According to r2SCAN with semicore states, a Zn atom (bonded to 4 O at 1.91 to 2.20 Å) in a-InGaZnO4 (low density, 5.53 g/cc) (defect-free, quenched sample 4) (remark: such values missed their lab check; a learned potential made the glass) has a zinc-67 quadrupolar coupling C_Q of -39.1 MHz.